Computed values

NaTl3Np2S6 (C2/m) was studied in HSE, where its calculated lowest direct bandgap equals 1.55 eV.

Cr2Te4O11 (P21/c, #14) was studied in r2SCAN+U shifted to the HSE06 gap, where its refractive index at 589 nm for light polarized at 30° to a equals 2.06, its n (E ∥ b, λ = 589 nm) equals 2.12 and its refractive index (589 nm, 21° from c) equals 2.16.

La4AgGaO (Cmcm) was studied in r²SCAN, where its abs. cross section per particle volume (small sphere in water, 400–700 nm) equals 22 μm²/μm³ and its abs. cross section per particle volume (small sphere in water, 700–1350 nm) equals 5.2 μm²/μm³.

Within r²SCAN, LiH2As3O9 (P21/c, #14) is found to have a mh* (∥ c) of 7.1 m₀ and an effective hole mass parallel to b of 20 m₀.